| formula | space group | method | result |
|---|---|---|---|
| Mg₂SCl₂ | P-3m1, #164 | HSE | calculated least direct gap 5.40 eV; calculated band gap with spin-orbit coupling 5.10 eV |
| AgCmTe₂ | P-42₁m, #113 | HSE | calculated least direct gap 1.57 eV; calculated band gap with spin-orbit coupling 1.45 eV |
| FrNbS₄ | C2/c, #15 | HSE | calculated least direct gap 1.69 eV; calculated band gap with spin-orbit coupling 1.69 eV; calculated least direct gap with spin-orbit coupling 1.69 eV |
| ordered TiPtGe₀.₅Si₀.₅ | Pm, #6 | HSE | calculated least direct gap 1.66 eV; calculated band gap with spin-orbit coupling 1.53 eV; calculated least direct gap with spin-orbit coupling 1.55 eV |
| gamma-chlorpropamide (C₁₀H₁₃ClN₂O₃S) | - | HSE | calculated least direct gap 4.94 eV; calculated band gap with spin-orbit coupling 4.77 eV |
| K2ZnSiSe4 | Fddd | HSE | calculated least direct gap 3.60 eV; calculated band gap with spin-orbit coupling 3.58 eV |
| Sr2VCl6 | P21/c | HSE | calculated least direct gap 4.45 eV |
| MgCo₂V₂O₈ | C2/m, #12 | HSE | calculated least direct gap 3.73 eV |
| Tl₂BaTcBr₈ | P2/m, #10 | r2SCAN+rVV10 | calculated least direct gap 1.21 eV; calculated band gap with spin-orbit coupling 1.06 eV |
| Rb2SeBr2Cl4 | I4/mmm | HSE | calculated least direct gap 3.06 eV; calculated band gap with spin-orbit coupling 2.55 eV |
| Na2Y2PaS6 | C2/m | r2SCAN+rVV10 | calculated least direct gap 0.60 eV; calculated band gap with spin-orbit coupling 0.43 eV |
| Cs₃Au₂F | Cmcm, #63 | r²SCAN | calculated least direct gap 2.51 eV; calculated band gap with spin-orbit coupling 2.45 eV |
| Bi₂MgSnO₆ | R3, #146 | HSE | calculated least direct gap 4.48 eV; calculated band gap with spin-orbit coupling 3.80 eV; calculated least direct gap with spin-orbit coupling 4.02 eV |
| KCuRu₂O₈ | R-3, #148 | HSE | calculated least direct gap 0.42 eV |
| RbCoAsF6 | P1 | HSE | calculated least direct gap 5.03 eV |
| PaSnSe₃ | P2₁/m, #11 | HSE | calculated least direct gap 1.62 eV |
| GdYCu₂O₄ | P-3m1, #164 | r²SCAN | calculated least direct gap 3.01 eV |
| Li₃Sc₃ZrSe₈ | R-3m, #166 | r²SCAN | calculated least direct gap 1.20 eV |
| SrSn(AsO₄)₂ | C2/m, #12 | HSE | calculated least direct gap 4.76 eV; calculated band gap with spin-orbit coupling 4.63 eV; calculated least direct gap with spin-orbit coupling 4.76 eV |
| Rb₃TlTe₂O₈ | P-3m1, #164 | r²SCAN | calculated least direct gap 3.21 eV; calculated band gap with spin-orbit coupling 2.69 eV |
| K3La2CeO6 | C2/m | HSE | calculated least direct gap 2.73 eV |
| Tl₃Ca₂PaS₆ | C2/m, #12 | HSE | calculated least direct gap 2.55 eV; calculated band gap with spin-orbit coupling 2.43 eV; calculated least direct gap with spin-orbit coupling 2.46 eV |
| C8H12F6N4O6S2Zn | P-1 | HSE | calculated least direct gap 6.24 eV; calculated band gap with spin-orbit coupling 6.24 eV |
| Rb4ZrS4 | P42/nmc | HSE | calculated least direct gap 4.15 eV; calculated band gap with spin-orbit coupling 4.13 eV |